Computed values

Crystal	Case	Method	Remark	Result
the aqueous cleavage of the Al-Sb bond of AlCl2(H2O)-SbH2 (a cluster model of AlSb) by acid hydrolysis with H3O⁺	3 further explicit waters, etchant at 1 mol/L, hydrolysis	ωB97M-V/SMD//B3LYP-D4	this method missed its lab check; the change with temperature is unreliable; the metal has fewer neighbors than in many solids, so may react far more easily than its film; the metal may hold too few waters; ωB97M-V's barriers on metals are below measured ones	Δ‡G at 80 °C (greatest increase from the reactants or any preceding local minimum) 50.8 kJ mol⁻¹; log₁₀(k$_{TST}$/s⁻¹) per bond (80 °C, [etchant] = 1 M) 5.4; Δ‡G at 160 °C (greatest increase from the reactants or any preceding local minimum) 66.3 kJ mol⁻¹; log₁₀(k$_{TST}$/s⁻¹) per bond (160 °C, [etchant] = 1 M) 5.0
OH⁻-mediated In–N bond scission in the InN model cluster In(NH$_{2}$)$_{2}$(NH$_{3}$)-NHIn(NH$_{2}$)$_{2}$(NH$_{3}$) in water	extra explicit H2O: 3, etchant: 1 mol/L, reaction type: hydrolysis	ωB97M-V/SMD//B3LYP-D4	this method missed its lab check; the change with temperature is unreliable; the metal has fewer neighbors than in many solids, so may react far more easily than its film; the metal may hold too few waters; ωB97M-V's barriers on metals are below measured ones; forms with a further bridge, which can be much lower, were left out	Δ‡G at 80 °C (greatest increase from the reactants or any preceding local minimum) 45.7 kJ mol⁻¹; log₁₀(k$_{TST}$/s⁻¹) per bond (80 °C, [etchant] = 1 M) 6.1
aqueous cleavage of the Si-O bond of Si-OH at a bridgehead of the cage Si(OSiH2O)3SiH (a cluster model of SiO2) by water	extra explicit H2O: 3, medium: pure water, mechanism: associative	ωB97M-V/SMD//B3LYP-D4	this method missed its lab check; the change with temperature is unreliable	Δ‡G at 80 °C (greatest increase from the reactants or any preceding local minimum) 97.2 kJ mol⁻¹; decadic logarithm of the Eyring–Polanyi rate per bond in s⁻¹ at 80 °C in neat water -1.5; Δ‡G at 160 °C (greatest increase from the reactants or any preceding local minimum) 113.7 kJ mol⁻¹; decadic logarithm of the Eyring–Polanyi rate per bond in s⁻¹ at 160 °C in neat water -0.8
Si–O bond cleavage in Si(OH)$_{3}$-OGe(OH)$_{3}$ (a cluster model of SiGe oxide) by aqueous H$_{2}$PO$_{4}$⁻	microsolvated by 3 extra waters, 1 mol/L etchant, associative route	ωB97M-V/SMD//B3LYP-D4	this method missed its lab check; the change with temperature is unreliable	Δ‡G at 80 °C (greatest increase from the reactants or any preceding local minimum) 65.4 kJ mol⁻¹; log₁₀(k$_{TST}$/s⁻¹) per bond (80 °C, [etchant] = 1 M) 3.2; Δ‡G at 160 °C (greatest increase from the reactants or any preceding local minimum) 84.8 kJ mol⁻¹; log₁₀(k$_{TST}$/s⁻¹) per bond (160 °C, [etchant] = 1 M) 2.7
the aqueous cleavage of the Si-Cl bond of Si(SiH3)3-Cl (a cluster model of silicon after a halogen's etch) by OH⁻	6 further explicit waters, etchant at 1 mol/L, direct path with no adduct	ωB97M-V/SMD//B3LYP-D4	this method missed its lab check; the change with temperature is unreliable; rough, as its top isn't a saddle	Δ‡G at 80 °C (greatest increase from the reactants or any preceding local minimum) 38.0 kJ mol⁻¹; log₁₀(k$_{TST}$/s⁻¹) per bond (80 °C, [etchant] = 1 M) 7.2
water attack on cluster-modeled SiGe (GeH$_{2}$(SiH$_{3}$)-OH) with Ge-O bond rupture in aqueous solution	extra explicit H2O: 3, medium: pure water, mechanism: associative	ωB97M-V/SMD//B3LYP-D4	this method missed its lab check; the change with temperature is unreliable	Δ‡G at 80 °C (greatest increase from the reactants or any preceding local minimum) 112.8 kJ mol⁻¹; decadic logarithm of the Eyring–Polanyi rate per bond in s⁻¹ at 80 °C in neat water -3.8; Δ‡G at 160 °C (greatest increase from the reactants or any preceding local minimum) 125.3 kJ mol⁻¹; decadic logarithm of the Eyring–Polanyi rate per bond in s⁻¹ at 160 °C in neat water -2.1
the aqueous cleavage of the Si-Si bond of SiH(OH)-SiH2 in the ring SiH(OH)(SiH2)5 (a cluster model of amorphous silicon) by HF	3 further explicit waters, etchant at 1 mol/L, associative path	ωB97M-V/SMD//B3LYP-D4	this method missed its lab check; the change with temperature is unreliable	Δ‡G at 80 °C (greatest increase from the reactants or any preceding local minimum) 86.5 kJ mol⁻¹; log₁₀(k$_{TST}$/s⁻¹) per bond (80 °C, [etchant] = 1 M) 0.1
the aqueous cleavage of the Si-Si bond of SiF3-Si(SiH3)2GeH3 (a cluster model of SiGe) by F⁻	3 further explicit waters, etchant at 1 mol/L, associative path	ωB97M-V/SMD//B3LYP-D4	this method missed its lab check; the change with temperature is unreliable; the vibrations don't confirm a saddle	Δ‡G at 80 °C (greatest increase from the reactants or any preceding local minimum) 42.8 kJ mol⁻¹; log₁₀(k$_{TST}$/s⁻¹) per bond (80 °C, [etchant] = 1 M) 6.5
Si–N bond-breaking reaction between H$_{3}$PO$_{4}$ and SiF$_{3}$-N(SiH$_{3}$)$_{2}$ (silicon nitride in the cluster approximation) under aqueous conditions	associative path, 1 extra explicit water, 1 M etchant	ωB97M-V/SMD//B3LYP-D4	this method missed its lab check; the change with temperature is unreliable; ωB97M-V's Si-N barriers are far below those from measured etch rates	Δ‡G at 80 °C (greatest increase from the reactants or any preceding local minimum) 54.3 kJ mol⁻¹; log₁₀(k$_{TST}$/s⁻¹) per bond (80 °C, [etchant] = 1 M) 4.8; Δ‡G at 160 °C (greatest increase from the reactants or any preceding local minimum) 71.2 kJ mol⁻¹; log₁₀(k$_{TST}$/s⁻¹) per bond (160 °C, [etchant] = 1 M) 4.4
splitting of Si(CH$_{3}$)(OH)$_{2}$–OSiH$_{3}$ (a cluster mimicking low-k organosilica) at the Si–O bond by OH⁻ under aqueous conditions	microsolvated by 4 extra waters, 1 mol/L etchant, associative route	ωB97M-V/SMD//B3LYP-D4	this method missed its lab check; the change with temperature is unreliable	Δ‡G at 80 °C (greatest increase from the reactants or any preceding local minimum) 64.4 kJ mol⁻¹; log₁₀(k$_{TST}$/s⁻¹) per bond (80 °C, [etchant] = 1 M) 3.3
breaking of the Si-N bond by HF$_{2}$⁻(aq) in SiN_x modeled as the cluster Si(NH$_{2}$)$_{2}$F-NHSiH$_{3}$	microsolvated by 6 extra waters, 1 mol/L etchant, associative route	ωB97M-V/SMD//B3LYP-D4	this method missed its lab check; the change with temperature is unreliable; probably overstates the barrier, as another protonated group would leave first; another path, with a much lower barrier, may be taken instead; ωB97M-V's Si-N barriers are far below those from measured etch rates	free energy of activation ΔG$_{act}$ (80 °C, max. rise from reactants or any prior minimum, even off-path) 57.9 kJ mol⁻¹
Hf-O bond breaking by aqueous H$_{2}$O$_{2}$ in the Hf(OSiH$_{3}$)$_{2}$(OH)-OSiH$_{3}$ cluster model of Hf silicate without splitting the etchant's O-O bond	with 3 extra explicit water molecules and 1 M etchant, route where the new group first attaches to the metal	ωB97M-V/SMD//B3LYP-D4	this method missed its lab check; the change with temperature is unreliable; the metal has fewer neighbors than in many solids, so may react far more easily than its film; the metal may hold too few waters; ωB97M-V's barriers on metals are below measured ones; forms with a further bridge, which can be much lower, were left out	Δ‡G at 80 °C (greatest increase from the reactants or any preceding local minimum) 56.1 kJ mol⁻¹; log₁₀(k$_{TST}$/s⁻¹) per bond (80 °C, [etchant] = 1 M) 4.6
hydrolytic cleavage of the titanium–oxygen bond of the TiO$_{2}$ model compound TiF$_{3}$-OTi(OH)$_{3}$ by H$_{3}$O⁺ in aqueous acid	extra explicit H2O: 3, etchant: 1 mol/L, reaction type: hydrolysis	ωB97M-V/SMD//B3LYP-D4	this method missed its lab check; the change with temperature is unreliable; the metal has fewer neighbors than in many solids, so may react far more easily than its film; the metal may hold too few waters; ωB97M-V's barriers on metals are below measured ones; forms with a further bridge, which can be much lower, were left out	Δ‡G at 80 °C (greatest increase from the reactants or any preceding local minimum) 53.3 kJ mol⁻¹; log₁₀(k$_{TST}$/s⁻¹) per bond (80 °C, [etchant] = 1 M) 5.0; Δ‡G at 160 °C (greatest increase from the reactants or any preceding local minimum) 53.7 kJ mol⁻¹; log₁₀(k$_{TST}$/s⁻¹) per bond (160 °C, [etchant] = 1 M) 6.5
Si(OSiH$_{3}$)$_{2}$(NH$_{2}$)-NHSiH$_{3}$ + H$_{2}$PO$_{4}$⁻ reaction in water (Si–N cleavage, silicon oxynitride cluster model)	microsolvated by 3 extra waters, 1 mol/L etchant, associative route	ωB97M-V/SMD//B3LYP-D4	this method missed its lab check; the change with temperature is unreliable; probably overstates the barrier, as another protonated group would leave first; ωB97M-V's Si-N barriers are far below those from measured etch rates	Δ‡G at 80 °C (greatest increase from the reactants or any preceding local minimum) 52.4 kJ mol⁻¹; log₁₀(k$_{TST}$/s⁻¹) per bond (80 °C, [etchant] = 1 M) 5.1; Δ‡G at 160 °C (greatest increase from the reactants or any preceding local minimum) 69.8 kJ mol⁻¹; log₁₀(k$_{TST}$/s⁻¹) per bond (160 °C, [etchant] = 1 M) 4.5
Si-C bond of SiF$_{3}$-CH$_{2}$OH cleaved by water in aqueous solution (a cluster model of an as-made or plasma-treated low-k film)	extra explicit H2O: 3, medium: pure water, mechanism: associative	ωB97M-V/SMD//B3LYP-D4	this method missed its lab check; the change with temperature is unreliable	Δ‡G at 80 °C (greatest increase from the reactants or any preceding local minimum) 141.2 kJ mol⁻¹; decadic logarithm of the Eyring–Polanyi rate per bond in s⁻¹ at 80 °C in neat water -8.0; Δ‡G at 160 °C (greatest increase from the reactants or any preceding local minimum) 155.2 kJ mol⁻¹; decadic logarithm of the Eyring–Polanyi rate per bond in s⁻¹ at 160 °C in neat water -5.8
aqueous oxidation of the Si-Sb bond of SiH2(OH)-SbH2 (a cluster model of antimony-doped silicon) by H2O2 with HCl	3 extra explicit H2O, preassociated etchant at 1 mol/L, multistep oxidation	ωB97M-V/SMD//B3LYP-D4	this method missed its lab check; the change with temperature is unreliable; probably too high, as this functional overestimates saddles with a long O-O bond	Δ‡G at 80 °C (greatest increase from the reactants or any preceding local minimum) 105.0 kJ mol⁻¹; log10 of the Eyring rate constant per bond (s⁻¹) at 80 °C and 1 M preassociated etchant -2.7
hydrolytic cleavage of the germanium–oxygen bond of the GeO$_{2}$ model compound Ge(OH)$_{3}$-OGe(OH)$_{3}$ by H$_{3}$O⁺ in aqueous acid	microsolvated by 4 extra waters, 1 mol/L etchant, associative route	ωB97M-V/SMD//B3LYP-D4	this method missed its lab check; the change with temperature is unreliable; probably too high, as the hydronium must stay beside the bond	Δ‡G at 80 °C (greatest increase from the reactants or any preceding local minimum) 57.4 kJ mol⁻¹; log₁₀(k$_{TST}$/s⁻¹) per bond (80 °C, [etchant] = 1 M) 4.4; Δ‡G at 160 °C (greatest increase from the reactants or any preceding local minimum) 76.9 kJ mol⁻¹; log₁₀(k$_{TST}$/s⁻¹) per bond (160 °C, [etchant] = 1 M) 3.7
Si–H hydrolysis of Si(OH)$_{3}$-H (aqueous, NH$_{3}$-assisted)	microsolvated by 3 extra waters, 1 mol/L etchant, associative route	ωB97M-V/SMD//B3LYP-D4	this method missed its lab check; the change with temperature is unreliable	Δ‡G at 80 °C (greatest increase from the reactants or any preceding local minimum) 87.8 kJ mol⁻¹; log₁₀(k$_{TST}$/s⁻¹) per bond (80 °C, [etchant] = 1 M) -0.1
Si–O bond cleavage in SiF$_{3}$-OTi(OH)$_{3}$ (titanium silicate cluster model) by OH⁻ in aqueous solution	microsolvated by 3 extra waters, 1 mol/L etchant, associative route	ωB97M-V/SMD//B3LYP-D4	this method missed its lab check; the change with temperature is unreliable; the metal has fewer neighbors than in many solids, so may react far more easily than its film; the metal may hold too few waters; forms with a further bridge, which can be much lower, were left out	Δ‡G at 80 °C (greatest increase from the reactants or any preceding local minimum) 51.5 kJ mol⁻¹; log₁₀(k$_{TST}$/s⁻¹) per bond (80 °C, [etchant] = 1 M) 5.2
silicon-germanium bond oxidation by an aqueous etchant of H$_{2}$O$_{2}$ plus HCl in the Si(OH)$_{3}$-GeH$_{3}$ cluster used to model SiGe	3 extra explicit H2O, preassociated etchant at 1 mol/L, multistep oxidation	ωB97M-V/SMD//B3LYP-D4	this method missed its lab check; the change with temperature is unreliable; ωB97M-V's barriers for Ge and SiGe are far above those from measured etch rates	Δ‡G at 80 °C (greatest increase from the reactants or any preceding local minimum) 105.7 kJ mol⁻¹; log10 of the Eyring rate constant per bond (s⁻¹) at 80 °C and 1 M preassociated etchant -2.8
Si-O acid hydrolysis of Si(OH)$_{2}$F-OH by H$_{3}$O⁺(aq)	microsolvated by 3 extra waters, 1 mol/L etchant, associative route	ωB97M-V/SMD//B3LYP-D4	this method missed its lab check; the change with temperature is unreliable; probably too high, as the hydronium must stay beside the bond	Δ‡G at 80 °C (greatest increase from the reactants or any preceding local minimum) 73.7 kJ mol⁻¹; log₁₀(k$_{TST}$/s⁻¹) per bond (80 °C, [etchant] = 1 M) 2.0; Δ‡G at 160 °C (greatest increase from the reactants or any preceding local minimum) 90.2 kJ mol⁻¹; log₁₀(k$_{TST}$/s⁻¹) per bond (160 °C, [etchant] = 1 M) 2.1
Si-H bond cleavage in Si(SiH$_{3}$)$_{3}$-H (Si cluster model) by aqueous F⁻	microsolvated by 4 extra waters, 1 mol/L etchant, associative route	ωB97M-V/SMD//B3LYP-D4	this method missed its lab check; the change with temperature is unreliable	Δ‡G at 80 °C (greatest increase from the reactants or any preceding local minimum) 129.8 kJ mol⁻¹; log₁₀(k$_{TST}$/s⁻¹) per bond (80 °C, [etchant] = 1 M) -6.3
aqueous cleavage of the Si-O bond of Si(C(CH3)3)(OH)2-OSiH3 (a cluster model of a low-k film or a silane's monolayer) by acid hydrolysis with H3O⁺	microsolvated by 3 extra waters, 1 mol/L etchant, associative route	ωB97M-V/SMD//B3LYP-D4	this method missed its lab check; the change with temperature is unreliable; probably too high, as the hydronium must stay beside the bond	Δ‡G at 80 °C (greatest increase from the reactants or any preceding local minimum) 114.8 kJ mol⁻¹; log₁₀(k$_{TST}$/s⁻¹) per bond (80 °C, [etchant] = 1 M) -4.1; Δ‡G at 160 °C (greatest increase from the reactants or any preceding local minimum) 132.0 kJ mol⁻¹; log₁₀(k$_{TST}$/s⁻¹) per bond (160 °C, [etchant] = 1 M) -3.0
aqueous cleavage of the Si-H bond of SiH(NH2)2-H (a cluster model of hydrogen-rich nitride or polysilazane) by water	extra explicit H2O: 3, medium: pure water, mechanism: associative	ωB97M-V/SMD//B3LYP-D4	this method missed its lab check; the change with temperature is unreliable; another path, with a much lower barrier, may be taken instead	Δ‡G at 80 °C (greatest increase from the reactants or any preceding local minimum) 79.6 kJ mol⁻¹; decadic logarithm of the Eyring–Polanyi rate per bond in s⁻¹ at 80 °C in neat water 1.1; Δ‡G at 160 °C (greatest increase from the reactants or any preceding local minimum) 91.9 kJ mol⁻¹; decadic logarithm of the Eyring–Polanyi rate per bond in s⁻¹ at 160 °C in neat water 1.9